Simulation summary

Crystal, System, Theory, Result
gaseous LaH2(OH)⁺, "doublet, rearranged, cation of: dihydrido(hydroxo)lanthanum", ωB97X-D3(BJ), Hirshfeld charge q(La) 1.14 e; Hirshfeld spin population on the La atom 0.91
gaseous LaCl2(NMe2), name: dichloro(dimethylamido)lanthanum, ωB97X-D3(BJ), Hirshfeld charge q(La) 0.94 e; Hirshfeld charge on each Cl atom -0.36 e; Hirshfeld charge on the NMe2 ligand -0.21 e